CoNiBeSi (space group P4mm) by r2SCAN → elastic shear modulus 105 GPa, modulus of elasticity in tension 271 GPa
TlHfO(AsO₄) (space group P4₁) by r2SCAN → elastic shear modulus 39 GPa, modulus of elasticity in tension 97 GPa
Cr₃MoO₆ (space group R3) by r2SCAN+U → elastic shear modulus 103 GPa, modulus of elasticity in tension 268 GPa
MgNiSiO4 (space group Imma) by r2SCAN+U → elastic shear modulus 120 GPa, modulus of elasticity in tension 301 GPa
CaHf₂TiRu₄ (space group R-3m) by r2SCAN → elastic shear modulus 81 GPa, modulus of elasticity in tension 208 GPa
ordered Mg₀.₅Zn₀.₅O (space group Pmmn) by r2SCAN+rVV10 → elastic shear modulus 100 GPa, modulus of elasticity in tension 253 GPa
W7PoO24 (space group P-1) by r2SCAN+U → elastic shear modulus 55 GPa, modulus of elasticity in tension 122 GPa
BeAu₂O₄ (space group I4₁/a) by r2SCAN+rVV10 → elastic shear modulus 66 GPa, modulus of elasticity in tension 174 GPa
TaN (space group P63/mmc) by r2SCAN → elastic shear modulus 249 GPa, modulus of elasticity in tension 608 GPa; vs expt.: TaN (hexagonal): Young's modulus 590 GPa
Sr₃Ca₃CuNi₄O₁₅ (space group P1) by r2SCAN → elastic shear modulus 46 GPa, modulus of elasticity in tension 118 GPa
BaRh₅Sb₃ (space group Cmcm) by r2SCAN+rVV10 → elastic shear modulus 48 GPa, modulus of elasticity in tension 128 GPa
KCuS (space group Pnma) by r2SCAN → elastic shear modulus 5 GPa, modulus of elasticity in tension 13 GPa
ordered Ta₀.₅Nb₀.₅S₂ (space group Pm) by r2SCAN+rVV10 → elastic shear modulus 32 GPa, modulus of elasticity in tension 80 GPa
LiTaO₃ (lithium tantalate) (space group Pnma) by r2SCAN → elastic shear modulus 77 GPa, modulus of elasticity in tension 179 GPa; vs expt.: LiTaO3 (R3c): Young's modulus 200 GPa (approximate value); LiTaO3 (trigonal, R3c): shear modulus 92.02 GPa (298 K, Hill average of measured adiabatic single-crystal elastic constants)
Mg8AlSi7As16 (space group P-4) by r2SCAN → elastic shear modulus 24 GPa, modulus of elasticity in tension 64 GPa
Mg₅VO₆ (space group C2/m) by r2SCAN+U → elastic shear modulus 129 GPa, modulus of elasticity in tension 309 GPa
SmEr₃S₆ (space group P2₁/m) by r2SCAN → elastic shear modulus 38 GPa, modulus of elasticity in tension 99 GPa
Hg6SiSe8 (space group P-42m) by r2SCAN+rVV10 → elastic shear modulus 13 GPa, modulus of elasticity in tension 36 GPa
Dy₂O₃ (dysprosia) (space group Ia-3) by LDA → elastic shear modulus 68 GPa, modulus of elasticity in tension 180 GPa; vs expt.: shear modulus 65 GPa (ceramic, 298 K, extrapolated to zero porosity), Young's modulus 160 GPa (ceramic)
Ta₈MoN₉ (space group R3m) by r2SCAN → elastic shear modulus 257 GPa, modulus of elasticity in tension 622 GPa
OsIr (space group P-6m2) by r2SCAN → elastic shear modulus 210 GPa, modulus of elasticity in tension 537 GPa
KFeO₂ (potassium ferrite) (space group C2/c) by r2SCAN+U → elastic shear modulus 14 GPa, modulus of elasticity in tension 36 GPa
Ac4SbSi2O8Br (space group P21/m) by r2SCAN+rVV10 → elastic shear modulus 43 GPa, modulus of elasticity in tension 112 GPa
SnTe₂ (tin ditelluride) (space group Pa-3) by r2SCAN → elastic shear modulus 4 GPa, modulus of elasticity in tension 12 GPa